Relaxed structures from a DFT study of interstitial P in B4C (Cm)

They can include metastable forms and reference structures, such as a clean host or a free molecule. Learned potentials proposed many of the starting structures, and made any amorphous part.

A periodic cell (B96C24P, charge -3), relaxed in r2SCAN with forces of up to 0.46 eV/Å left:
121
Lattice="-4.8622 0 8.8409 -8.7521 -5.594 -0.0004 8.7521 -5.594 0.0004" pbc="T T T"
B 0.932 -7.031 0.448
B 0.865 -9.759 0.519
B -3.479 -6.957 0.512
B 5.27 -6.95 0.545
B 5.261 -4.254 0.516
B -3.499 -4.218 0.516
B 0.88 -4.153 0.507
B 0.871 -1.412 0.519
B -1.987 -9.304 1.344
B -1.969 -7.514 1.33
B -6.368 -6.479 1.34
B -0.52 -6.546 1.338
B 2.436 -6.488 1.279
B -6.379 -4.685 1.342
B 2.408 -4.687 1.297
B -1.983 -1.896 1.346
B -0.571 -10.277 1.436
B -4.934 -7.472 1.406
B 3.829 -7.482 1.407
B -0.556 -4.706 1.415
B -4.955 -3.69 1.41
B -1.992 -3.695 1.353
B 3.821 -3.687 1.406
B -0.57 -0.902 1.439
B 1.066 -7.081 2.155
B -3.419 -6.965 2.25
B 0.993 -4.163 2.236
B 0.932 -9.748 2.292
B 5.316 -6.971 2.273
B -3.448 -4.206 2.251
B 5.318 -4.209 2.262
B 0.956 -1.421 2.275
B 1.871 -5.606 2.721
B -2.533 -8.398 2.789
B 0.104 -5.75 2.751
B -6.905 -5.581 2.792
B -2.555 -2.771 2.785
B -4.342 -8.371 2.877
B -8.716 -5.588 2.9
B -4.362 -2.795 2.89
C -3.371 -5.587 2.993
C 1.024 -8.375 3.075
C 5.44 -5.586 3.098
C 1.059 -2.781 3.075
B 4.104 -5.59 3.583
B -0.28 -7.92 3.707
B -0.238 -3.14 3.712
B -4.541 -5.542 3.821
C -1.65 -8.442 4.103
C -5.978 -5.566 4.109
C 2.761 -5.584 4.079
C -1.669 -2.727 4.084
C -0.408 -6.423 4.161
B -2.438 -11.178 4.425
B -6.805 -8.371 4.403
C -5.066 -8.366 4.376
B 1.909 -8.38 4.401
C -9.446 -5.584 4.39
C -5.103 -2.786 4.395
B -2.759 -5.519 4.454
P -0.364 -4.757 4.682
B -1.763 -7.018 4.845
B -1.565 -9.757 4.919
B 2.812 -6.958 4.948
B -5.941 -6.928 4.945
B 2.853 -4.201 4.946
B -1.561 -1.406 4.917
B -5.987 -4.214 4.958
B -1.97 -4.043 4.98
B -4.38 -9.265 5.749
B -2.983 -10.269 5.846
B -4.418 -7.485 5.752
B -8.805 -6.485 5.763
B -3.059 -6.48 5.838
B 0.084 -6.491 5.789
B -8.812 -4.686 5.754
B -4.508 -3.659 5.803
B -4.437 -1.876 5.774
B -7.358 -7.462 5.863
B 1.409 -7.504 5.915
B -3.204 -4.68 5.875
B -7.401 -3.687 5.861
B -2.999 -0.893 5.857
B 1.507 -3.634 5.977
B 0.36 -4.805 6.329
B -1.468 -6.983 6.634
B -5.736 -9.786 6.698
B -1.481 -9.754 6.68
B -5.836 -6.943 6.692
B 2.9 -6.927 6.707
B -5.901 -4.184 6.707
B -1.42 -4.146 6.679
B -1.487 -1.403 6.684
B -4.918 -8.362 7.195
B -9.368 -5.58 7.206
B -4.999 -2.761 7.226
B -11.166 -5.58 7.324
B -2.472 -5.557 7.296
B -6.686 -8.344 7.354
B -0.749 -5.585 7.378
B -6.771 -2.776 7.351
C -1.313 -8.371 7.488
C -5.725 -5.569 7.505
C 2.929 -5.545 7.503
C -1.346 -2.769 7.513
B 1.396 -5.459 7.559
B -2.65 -8.375 7.943
B -7.068 -5.577 7.98
B -2.689 -2.822 7.978
C -3.978 -8.403 8.472
C -8.403 -5.586 8.49
C -4.026 -2.785 8.496
C 0.292 -5.637 8.579
B -9.218 -8.386 8.826
C -7.471 -8.403 8.811
B -0.468 -8.379 8.826
C -11.908 -5.585 8.804
B -4.849 -5.591 8.812
C -3.127 -5.587 8.77
B 3.796 -5.587 8.832
C -7.492 -2.776 8.827

A periodic cell (B96C24P, charge -1), relaxed in r2SCAN with forces of up to 0.41 eV/Å left:
121
Lattice="-4.8622 0 8.8409 -8.7521 -5.594 -0.0004 8.7521 -5.594 0.0004" pbc="T T T"
B -4.358 -8.365 0
B 8.743 -5.589 0.004
B 0.943 -7.06 0.425
B 0.868 -9.753 0.52
B -3.488 -6.934 0.529
B 5.264 -6.947 0.502
B -3.487 -4.221 0.518
B 0.908 -4.181 0.472
B 5.262 -4.222 0.499
B 0.863 -1.437 0.531
B 2.454 -6.51 1.247
B -1.989 -9.295 1.335
B -1.968 -7.503 1.335
B -0.5 -6.561 1.332
B -6.38 -6.495 1.348
B -6.386 -4.69 1.34
B 2.433 -4.698 1.269
B -1.983 -1.889 1.34
B -0.571 -10.275 1.431
B -4.938 -7.471 1.429
B 3.837 -7.48 1.386
B -0.513 -4.729 1.369
B -4.949 -3.69 1.405
B -1.968 -3.704 1.361
B 3.829 -3.694 1.4
B -0.572 -0.899 1.434
B 1.099 -7.115 2.134
B 1.044 -4.184 2.185
B 0.925 -9.759 2.286
B -3.417 -6.96 2.277
B 5.316 -6.953 2.255
B -3.445 -4.195 2.256
B 5.32 -4.213 2.253
B 0.928 -1.44 2.278
B 0.201 -5.766 2.696
B 1.913 -5.627 2.697
B -2.546 -8.401 2.792
B -6.956 -5.595 2.781
B -2.568 -2.76 2.794
B -4.357 -8.386 2.882
B -8.746 -5.591 2.902
B -4.368 -2.781 2.883
C 1.033 -8.398 3.061
C -3.381 -5.561 3.074
C 5.435 -5.584 3.089
C 0.996 -2.828 3.055
B -4.721 -5.568 3.542
B 4.104 -5.588 3.591
B -0.368 -3.127 3.596
B -0.297 -7.963 3.651
C -1.66 -8.462 4.094
C -6.03 -5.578 4.093
C 2.757 -5.6 4.073
C -1.714 -2.677 4.146
C -0.292 -6.505 4.19
P -0.742 -4.832 4.198
C -5.111 -8.384 4.365
B 1.907 -8.383 4.397
C -9.47 -5.573 4.398
B 6.285 -5.574 4.433
C -5.1 -2.789 4.393
B 1.881 -2.794 4.393
B -2.612 -5.435 4.455
B -1.594 -9.759 4.928
B -1.682 -7.075 4.867
B -5.961 -6.953 4.922
B 2.801 -6.964 4.947
B -5.978 -4.214 4.946
B 2.771 -4.222 4.929
B -1.575 -1.361 4.954
B -2.06 -3.863 5.122
B -4.455 -9.286 5.737
B -4.44 -7.491 5.73
B 0.055 -6.515 5.749
B -7.389 -7.449 5.847
B -8.817 -6.465 5.769
B -3.015 -6.49 5.83
B -8.83 -4.673 5.758
B -4.513 -3.681 5.814
B -4.442 -1.89 5.776
B -3.028 -10.265 5.854
B 1.402 -7.498 5.929
B -0.071 -4.524 5.898
B -7.413 -3.687 5.858
B 1.362 -3.632 5.909
B -3.019 -0.882 5.875
B -3.172 -4.672 5.966
B -1.505 -9.745 6.684
B -10.25 -6.979 6.703
B -5.86 -6.954 6.667
B -1.5 -6.991 6.653
B 2.893 -6.962 6.706
B -5.912 -4.207 6.702
B 2.879 -4.204 6.684
B -1.585 -4.111 6.765
B -4.984 -8.384 7.181
B -9.378 -5.566 7.214
B -0.626 -5.56 7.161
B -5.01 -2.789 7.227
B -6.761 -8.356 7.328
B -11.175 -5.572 7.334
B -2.409 -5.585 7.317
B -6.775 -2.799 7.346
C -1.33 -8.361 7.498
C -5.73 -5.593 7.493
C 3.016 -5.579 7.518
C -1.378 -2.726 7.57
B -2.678 -8.413 7.928
B -7.072 -5.587 7.971
B 1.664 -5.587 7.964
B -2.71 -2.769 8.039
C -4.013 -8.427 8.439
C -8.406 -5.577 8.494
C 0.325 -5.586 8.469
C -4.057 -2.797 8.5
C -7.496 -8.374 8.807
B -0.464 -8.38 8.815
C -11.891 -5.589 8.817
B -4.829 -5.615 8.783
C -3.089 -5.626 8.759
C -7.49 -2.79 8.822

A periodic cell (B96C24P, charge -2, net moment 1 μB), relaxed in r2SCAN with forces of up to 0.56 eV/Å left:
121
Lattice="-4.8622 0 8.8409 -8.7521 -5.594 -0.0004 8.7521 -5.594 0.0004" pbc="T T T"
B 0.934 -7.03 0.45
B 0.853 -9.756 0.518
B 5.27 -6.954 0.547
B -3.482 -6.95 0.521
B -3.498 -4.223 0.52
B 5.257 -4.247 0.526
B 0.882 -4.15 0.501
B 0.862 -1.411 0.516
B -1.969 -7.507 1.338
B -6.379 -6.475 1.334
B -0.52 -6.543 1.334
B 2.436 -6.488 1.285
B -6.392 -4.68 1.339
B 2.407 -4.683 1.302
B -1.985 -1.897 1.346
B -0.581 -10.275 1.434
B -1.99 -9.299 1.35
B -4.94 -7.465 1.413
B 3.828 -7.485 1.411
B -0.555 -4.7 1.406
B -4.955 -3.695 1.416
B -1.99 -3.695 1.354
B 3.819 -3.682 1.415
B -0.578 -0.902 1.435
B 1.064 -7.077 2.157
B 0.99 -4.156 2.23
B 0.917 -9.742 2.288
B -3.418 -6.964 2.265
B 5.316 -6.967 2.273
B -3.441 -4.201 2.258
B 5.318 -4.207 2.27
B 0.947 -1.42 2.268
B 0.099 -5.737 2.736
B 1.867 -5.603 2.725
B -2.534 -8.396 2.799
B -6.939 -5.579 2.779
B -2.557 -2.767 2.785
B -4.344 -8.372 2.886
B -8.733 -5.588 2.897
B -4.361 -2.792 2.893
C 1.024 -8.371 3.075
C -3.338 -5.577 3.051
C 5.439 -5.586 3.099
C 1.063 -2.776 3.07
B -4.647 -5.578 3.61
B 4.102 -5.592 3.583
B -0.285 -7.924 3.697
B -0.237 -3.119 3.699
C -1.645 -8.455 4.113
C -0.462 -6.41 4.135
C -5.998 -5.576 4.088
C 2.758 -5.584 4.08
C -1.665 -2.717 4.079
B -2.442 -11.178 4.427
B -6.803 -8.373 4.399
C -5.062 -8.366 4.379
B 1.915 -8.383 4.394
C -9.449 -5.588 4.391
C -5.092 -2.788 4.393
B -2.63 -5.521 4.454
P -0.333 -4.743 4.678
B -1.558 -9.77 4.924
B -1.743 -7.067 4.886
B 2.809 -6.958 4.946
B -5.935 -6.938 4.938
B -5.958 -4.215 4.945
B 2.858 -4.202 4.945
B -1.562 -1.401 4.919
B -1.948 -4.015 4.977
B -4.374 -9.259 5.749
B -2.98 -10.268 5.848
B -4.414 -7.471 5.753
B -8.805 -6.491 5.764
B 0.042 -6.526 5.775
B -8.805 -4.696 5.754
B -4.485 -3.669 5.804
B -4.438 -1.879 5.771
B -7.359 -7.464 5.86
B 1.397 -7.519 5.896
B -3.047 -6.465 5.851
B -3.128 -4.656 5.923
B -7.39 -3.703 5.851
B -3.002 -0.893 5.858
B 1.516 -3.636 5.973
B 0.362 -4.814 6.32
B -5.731 -9.784 6.696
B -1.476 -9.76 6.682
B -1.486 -6.995 6.667
B -5.836 -6.941 6.69
B 2.888 -6.93 6.702
B -5.892 -4.19 6.7
B -1.454 -4.144 6.697
B -1.49 -1.406 6.686
B -4.917 -8.358 7.193
B -9.366 -5.586 7.208
B -5.004 -2.764 7.223
B -11.166 -5.58 7.325
B -2.452 -5.574 7.318
B -6.778 -2.782 7.342
B -6.688 -8.342 7.355
B -0.723 -5.59 7.379
C -1.322 -8.38 7.499
C -5.724 -5.569 7.501
C 2.926 -5.545 7.5
C -1.347 -2.769 7.524
B 1.404 -5.435 7.593
B -2.658 -8.395 7.961
B -7.067 -5.576 7.979
B -2.694 -2.802 7.983
C -3.989 -8.4 8.476
C -8.401 -5.586 8.494
C -4.034 -2.78 8.493
C 0.295 -5.633 8.591
B -9.218 -8.382 8.834
C -7.473 -8.394 8.818
C -11.914 -5.581 8.802
B -4.847 -5.591 8.807
C -3.122 -5.589 8.778
B 3.794 -5.587 8.829
B -9.22 -2.79 8.831
C -7.495 -2.783 8.825

A periodic cell (B96C24P, net moment 1 μB), relaxed in r2SCAN with forces of up to 0.35 eV/Å left:
121
Lattice="-4.8622 0 8.8409 -8.7521 -5.594 -0.0004 8.7521 -5.594 0.0004" pbc="T T T"
B -4.359 -8.366 0
B 0.936 -7.059 0.424
B 0.865 -9.754 0.519
B 5.264 -6.95 0.509
B -3.491 -6.935 0.527
B -3.488 -4.227 0.519
B 0.9 -4.175 0.467
B 5.261 -4.221 0.506
B 0.862 -1.433 0.527
B 2.45 -6.51 1.248
B -1.989 -9.295 1.339
B -1.974 -7.504 1.332
B -0.511 -6.561 1.326
B -6.379 -6.492 1.343
B -6.386 -4.688 1.338
B 2.428 -4.699 1.27
B -1.983 -1.889 1.34
B -0.573 -10.276 1.429
B -4.941 -7.468 1.427
B 3.835 -7.483 1.39
B -0.522 -4.721 1.364
B -4.949 -3.696 1.409
B -1.972 -3.703 1.357
B 3.825 -3.693 1.404
B -0.572 -0.898 1.431
B 1.091 -7.114 2.131
B 1.041 -4.17 2.179
B 0.924 -9.76 2.282
B -3.419 -6.962 2.275
B 5.316 -6.954 2.257
B -3.44 -4.199 2.26
B 5.318 -4.213 2.258
B 0.932 -1.432 2.271
B 0.189 -5.754 2.677
B 1.906 -5.625 2.697
B -2.549 -8.397 2.792
B -6.952 -5.592 2.777
B -2.569 -2.764 2.79
B -4.359 -8.387 2.884
B -8.744 -5.59 2.899
B -4.368 -2.784 2.884
C 1.01 -2.818 3.047
C 1.039 -8.398 3.056
C -3.353 -5.568 3.083
C 5.437 -5.585 3.088
B -4.702 -5.58 3.539
B -0.281 -7.969 3.645
B 4.103 -5.586 3.585
B -0.352 -3.091 3.581
C -1.657 -8.45 4.096
C -6.018 -5.58 4.082
C 2.754 -5.596 4.066
C -1.708 -2.684 4.141
C -0.312 -6.497 4.182
P -0.679 -4.805 4.219
B -2.464 -11.168 4.427
C -5.108 -8.384 4.366
B 1.911 -8.385 4.388
C -9.465 -5.576 4.395
C -5.097 -2.787 4.387
B 1.888 -2.793 4.39
B -2.574 -5.475 4.451
B -1.581 -9.761 4.925
B -1.695 -7.106 4.922
B -5.962 -6.951 4.919
B 2.8 -6.958 4.936
B -5.973 -4.218 4.935
B 2.779 -4.222 4.927
B -1.574 -1.362 4.953
B -2.034 -3.871 5.119
B -4.45 -9.284 5.737
B -4.448 -7.49 5.733
B -3.023 -10.261 5.848
B -7.392 -7.453 5.842
B -8.816 -6.469 5.767
B -3.032 -6.481 5.849
B -0.006 -6.515 5.785
B -8.826 -4.679 5.756
B -7.412 -3.691 5.846
B -4.509 -3.674 5.797
B -4.446 -1.883 5.768
B 1.391 -7.499 5.895
B -0.06 -4.539 5.945
B 1.374 -3.637 5.905
B -3.02 -0.88 5.868
B -3.154 -4.675 5.973
B -1.502 -9.749 6.682
B -10.252 -6.979 6.7
B -5.867 -6.953 6.667
B -1.508 -7.006 6.677
B 2.88 -6.954 6.696
B -5.91 -4.205 6.691
B 2.883 -4.205 6.683
B -1.585 -4.113 6.778
B -4.987 -8.382 7.182
B -9.376 -5.569 7.213
B -0.625 -5.56 7.19
B -5.017 -2.783 7.218
B -6.763 -8.357 7.328
B -11.176 -5.571 7.331
B -2.421 -5.589 7.328
B -6.785 -2.796 7.337
C -1.337 -8.373 7.508
C -5.734 -5.587 7.487
C 3.013 -5.578 7.515
C -1.381 -2.729 7.569
B -2.682 -8.437 7.951
B -7.076 -5.588 7.97
B 1.672 -5.581 7.99
B -2.718 -2.747 8.04
C -4.022 -8.425 8.442
C -8.408 -5.58 8.494
C 0.327 -5.588 8.483
C -4.066 -2.792 8.493
C -7.497 -8.375 8.808
C -11.89 -5.587 8.813
B -4.839 -5.612 8.78
C -3.101 -5.624 8.763
B 3.883 -5.589 8.84
B -9.215 -2.792 8.821
C -7.49 -2.792 8.819

A periodic cell (B96C24P, charge +5), relaxed in r2SCAN with forces of up to 0.38 eV/Å left:
121
Lattice="-4.8622 0 8.8409 -8.7521 -5.594 -0.0004 8.7521 -5.594 0.0004" pbc="T T T"
C -2.632 -2.826 0.019
B -4.347 -2.824 0.065
B 0.947 -9.758 0.424
B 0.894 -7.053 0.494
B -3.501 -6.985 0.517
B 5.25 -6.959 0.546
B -3.494 -4.271 0.536
B 5.252 -4.256 0.52
B 0.855 -4.181 0.524
B 0.893 -1.47 0.46
B -0.53 -10.266 1.318
B -1.983 -9.318 1.319
B -1.993 -7.517 1.327
B -6.336 -6.54 1.279
B 2.379 -6.507 1.341
B -6.327 -4.731 1.274
B 2.378 -4.707 1.346
B -1.985 -1.917 1.346
B -0.549 -0.937 1.346
B -4.934 -7.514 1.407
B 3.789 -7.5 1.427
B -0.571 -6.542 1.407
B -0.581 -4.718 1.424
B -4.948 -3.738 1.418
B -1.993 -3.735 1.362
B 3.806 -3.728 1.424
B 1.008 -9.768 2.163
B 0.942 -7.045 2.247
B 0.993 -1.471 2.189
B -3.435 -6.995 2.26
B -3.446 -4.249 2.272
B 0.93 -4.191 2.269
B 5.323 -4.246 2.26
B -3.442 -1.402 2.28
B -8.605 -5.602 2.644
B -6.876 -5.628 2.701
B -2.566 -8.415 2.769
B 1.8 -5.617 2.786
B -2.573 -2.828 2.794
B -4.361 -8.418 2.888
B 0.013 -5.627 2.881
B -4.383 -2.831 2.892
C 1.058 -8.442 3.049
C -3.326 -5.62 3.083
C 5.405 -5.62 3.083
C 1.06 -2.799 3.076
B -0.314 -8.384 3.432
B -4.674 -5.643 3.544
B 4.048 -5.604 3.525
B -0.289 -2.867 3.525
C -1.61 -8.388 4.083
C -6.018 -5.632 4.052
C 2.73 -5.63 4.087
C -1.623 -2.857 4.083
P -9.384 -5.64 4.28
C -5.091 -8.422 4.368
B -2.482 -5.601 4.392
C -0.741 -5.619 4.361
B 6.185 -5.637 4.431
B -6.856 -2.87 4.366
C -5.134 -2.836 4.378
B 1.928 -2.824 4.4
B -1.706 -9.704 4.926
B -5.953 -6.988 4.923
B -1.629 -7.027 4.887
B 2.797 -6.981 4.913
B -5.965 -4.299 4.914
B 2.806 -4.259 4.928
B -1.579 -4.199 4.937
B -1.643 -1.554 4.973
B -4.446 -9.309 5.747
B -4.452 -7.524 5.731
B -0.117 -6.419 5.724
B 1.382 -7.533 5.825
B -3.062 -6.522 5.822
C -8.831 -4.775 5.844
B -0.058 -4.674 5.787
B -4.483 -3.748 5.76
B -4.475 -1.945 5.757
B -3.049 -10.308 5.865
B -7.349 -7.534 5.874
B -8.779 -6.623 5.863
B -3.041 -4.713 5.853
B -7.451 -3.824 5.854
B 1.382 -3.726 5.853
B -3.049 -0.95 5.873
B 0.002 -7.878 6.609
B -5.854 -6.999 6.688
B -1.567 -6.958 6.674
B -10.248 -4.25 6.661
B -5.911 -4.281 6.698
B -1.519 -4.169 6.691
B 2.895 -4.247 6.678
B -1.514 -1.476 6.71
B -5.872 -1.399 6.695
B -4.956 -8.412 7.191
B -9.346 -5.646 7.244
B -5.006 -2.84 7.199
B -6.756 -8.428 7.338
B -11.167 -5.631 7.319
B -0.629 -5.561 7.252
C -1.159 -8.454 7.435
B -2.448 -5.577 7.353
B -6.793 -2.843 7.393
C -5.735 -5.633 7.514
C 3.013 -5.629 7.479
C -1.378 -2.826 7.535
B -2.581 -8.233 7.834
B -7.055 -5.669 8.047
B 1.695 -5.566 8.028
B -2.718 -2.846 8.041
C -3.899 -8.387 8.412
C -8.414 -5.611 8.501
C 0.339 -5.622 8.5
C -4.076 -2.842 8.472
C -7.5 -8.416 8.804
C -11.857 -5.619 8.767
B -4.861 -5.622 8.828
C -3.14 -5.602 8.826
B -0.472 -2.826 8.83
B -4.835 -0.021 8.768

A periodic cell (B96C24P, charge +4, net moment 1 μB), relaxed in r2SCAN with forces of up to 0.18 eV/Å left:
121
Lattice="-4.8622 0 8.8409 -8.7521 -5.594 -0.0004 8.7521 -5.594 0.0004" pbc="T T T"
C -2.63 -2.816 0.028
B -4.351 -2.822 0.062
B 0.957 -9.746 0.42
B 0.896 -7.053 0.489
B -3.503 -6.984 0.512
B 5.251 -6.963 0.546
B -3.492 -4.264 0.535
B 5.254 -4.259 0.518
B 0.854 -4.179 0.523
B 0.894 -1.467 0.462
B -0.526 -10.258 1.316
B -1.982 -9.313 1.319
B -1.995 -7.513 1.326
B -6.336 -6.536 1.284
B 2.379 -6.507 1.342
B -6.325 -4.725 1.278
B 2.377 -4.706 1.345
B -0.547 -0.931 1.347
B -4.934 -7.514 1.405
B 3.79 -7.502 1.433
B -0.57 -6.54 1.404
B -0.58 -4.718 1.424
B -4.943 -3.735 1.42
B -1.991 -3.731 1.363
B 3.807 -3.729 1.424
B -1.984 -1.915 1.354
B 1.007 -9.76 2.165
B 0.941 -7.042 2.244
B 0.992 -1.465 2.191
B -3.437 -6.993 2.258
B -3.442 -4.251 2.273
B 0.928 -4.19 2.268
B 5.325 -4.245 2.259
B -3.442 -1.404 2.282
B -8.607 -5.595 2.645
B -6.878 -5.621 2.705
B -2.565 -8.413 2.769
B 1.8 -5.615 2.784
B -2.57 -2.834 2.797
B -4.36 -8.416 2.885
B 0.011 -5.629 2.884
B -4.376 -2.836 2.897
C 1.06 -8.433 3.052
C -3.333 -5.624 3.087
C 5.407 -5.619 3.083
C 1.056 -2.796 3.077
B -0.304 -8.387 3.464
B 4.05 -5.606 3.524
B -0.29 -2.877 3.534
B -4.68 -5.626 3.556
C -1.614 -8.398 4.081
C -6.025 -5.623 4.061
C 2.733 -5.624 4.081
C -1.624 -2.872 4.09
P -9.383 -5.656 4.281
C -5.092 -8.422 4.367
B -2.486 -5.613 4.402
C -0.743 -5.636 4.365
B 6.188 -5.639 4.432
B -6.838 -2.841 4.366
C -5.129 -2.847 4.377
B 1.926 -2.825 4.401
B -1.702 -9.711 4.937
B -5.956 -6.986 4.923
B -1.617 -7.032 4.894
B 2.801 -6.976 4.916
B -5.981 -4.286 4.926
B 2.804 -4.259 4.929
B -1.584 -4.215 4.944
B -1.653 -1.567 4.978
B -4.452 -9.313 5.749
B -4.453 -7.527 5.729
B 1.409 -7.47 5.827
B -3.049 -6.545 5.832
B -0.11 -6.446 5.751
C -8.85 -4.776 5.832
B -0.054 -4.696 5.79
B -7.499 -3.78 5.846
B -4.485 -3.744 5.757
B -4.471 -1.945 5.768
B -3.055 -10.316 5.869
B -7.353 -7.537 5.873
B -8.793 -6.647 5.86
B -3.043 -4.721 5.859
B 1.376 -3.73 5.853
B -3.051 -0.96 5.873
B 0.049 -8.009 6.53
B -5.856 -6.994 6.686
B -1.543 -6.973 6.683
B 2.892 -6.978 6.69
B -5.93 -4.262 6.696
B -10.27 -4.248 6.673
B -1.517 -4.18 6.696
B 2.892 -4.243 6.681
B -1.522 -1.479 6.712
B -4.957 -8.409 7.192
B -9.348 -5.643 7.233
B -0.63 -5.567 7.247
B -5.02 -2.841 7.199
B -6.757 -8.425 7.337
B -11.173 -5.633 7.316
C -1.14 -8.454 7.436
B -2.435 -5.586 7.36
B -6.818 -2.809 7.388
C -5.737 -5.625 7.511
C 3.022 -5.617 7.487
C -1.382 -2.828 7.536
B -2.569 -8.199 7.775
B -7.058 -5.653 8.037
B 1.692 -5.581 8.014
B -2.727 -2.85 8.022
C -3.883 -8.379 8.399
C -8.415 -5.607 8.496
C 0.341 -5.624 8.499
C -4.079 -2.838 8.472
C -7.502 -8.416 8.803
C -11.853 -5.617 8.77
B -4.862 -5.62 8.827
C -3.139 -5.602 8.827
B -0.477 -2.829 8.83
B -4.828 -0.012 8.77

A periodic cell (B96C24P, charge +3), relaxed in r2SCAN with forces of up to 0.33 eV/Å left:
121
Lattice="-4.8622 0 8.8409 -8.7521 -5.594 -0.0004 8.7521 -5.594 0.0004" pbc="T T T"
B 0.692 -9.811 0.471
B -3.522 -6.969 0.499
B 0.733 -6.987 0.485
B 5.27 -6.94 0.513
B -3.474 -4.273 0.508
B 5.229 -4.239 0.499
B 0.852 -4.149 0.487
B 0.856 -1.457 0.483
B -2.028 -9.302 1.307
B -2.023 -7.502 1.304
B -6.379 -6.547 1.329
B 2.345 -6.425 1.298
B -6.437 -4.804 1.307
B 2.372 -4.665 1.311
B -1.983 -3.711 1.331
B -1.987 -1.912 1.329
B -0.658 -10.333 1.416
B -4.945 -7.499 1.414
B -0.645 -6.472 1.422
B -0.584 -4.678 1.411
B 3.803 -3.706 1.414
B -0.588 -0.944 1.413
B 3.871 -7.478 1.468
B -4.833 -3.726 1.486
B 2.404 -8.551 1.588
B 0.878 -6.94 2.222
B -7.888 -4.271 2.222
B 0.93 -4.164 2.24
B 0.923 -1.455 2.243
B -3.43 -6.983 2.255
B -3.383 -4.242 2.299
B 5.319 -4.224 2.255
B -3.397 -1.378 2.297
B -2.519 -8.4 2.761
B -6.956 -5.648 2.78
B 1.809 -5.569 2.772
B -2.485 -2.804 2.79
B -4.342 -8.4 2.896
C 1.334 -8.398 2.884
B -8.76 -5.644 2.909
B 0.003 -5.574 2.907
B -4.243 -2.804 2.981
C -3.293 -5.616 3.087
C 5.456 -5.594 3.084
C 1.071 -2.81 3.052
B -0.108 -8.405 3.285
B -4.634 -5.647 3.577
B 4.116 -5.563 3.573
B -0.246 -2.809 3.599
C -1.426 -8.4 3.973
C -5.991 -5.602 4.036
C 2.762 -5.601 4.038
C -1.584 -2.802 4.091
B -2.427 -11.178 4.401
C -5.088 -8.399 4.364
C -9.459 -5.606 4.387
B -2.422 -5.624 4.402
C -0.701 -5.598 4.384
B -6.763 -2.806 4.378
C -5.036 -2.806 4.395
B 1.933 -2.807 4.377
B -1.516 -9.736 4.893
B -1.514 -7.063 4.89
B -5.955 -6.965 4.905
B 2.824 -6.952 4.909
B -5.925 -4.253 4.909
B -1.567 -4.173 4.933
B 2.8 -4.24 4.905
B -1.568 -1.436 4.935
B -4.444 -9.297 5.732
B -4.443 -7.502 5.728
B -8.816 -6.5 5.747
B -0.045 -6.506 5.742
B -8.801 -4.699 5.745
B -0.06 -4.707 5.742
B -4.42 -3.718 5.746
B -4.421 -1.896 5.742
B -3.001 -10.249 5.809
B -7.41 -7.488 5.802
B 1.367 -7.491 5.792
B -2.997 -6.545 5.813
B -3.005 -4.71 5.822
B -7.384 -3.713 5.796
B 1.343 -3.713 5.806
B -3.008 -0.896 5.826
B -5.906 -6.968 6.64
B 2.878 -6.98 6.649
B -5.873 -4.227 6.649
B 2.849 -4.236 6.64
B -1.496 -9.76 6.667
B -1.489 -7.032 6.662
B -1.495 -4.183 6.671
B -1.498 -1.425 6.675
B -5.078 -8.395 7.131
B -9.377 -5.594 7.192
B -0.62 -5.607 7.189
B -4.994 -2.805 7.173
B -6.839 -8.399 7.264
B -11.174 -5.585 7.278
B -2.417 -5.613 7.275
B -6.779 -2.807 7.273
C -1.343 -8.392 7.54
C -5.765 -5.598 7.471
C 2.981 -5.61 7.466
C -1.372 -2.805 7.494
B -7.109 -5.622 7.94
B 1.638 -5.589 7.938
B -2.718 -2.807 7.945
C -4.321 -8.401 8.47
C -8.433 -5.605 8.489
C 0.317 -5.604 8.492
C -4.057 -2.802 8.469
P -2.686 -8.38 8.567
C -7.531 -8.4 8.772
C -11.926 -5.6 8.76
B -4.91 -5.569 8.784
C -3.158 -5.585 8.759
B 3.822 -5.647 8.787
B -9.116 -2.807 8.796
C -7.476 -2.804 8.79
B -0.504 -2.808 8.811
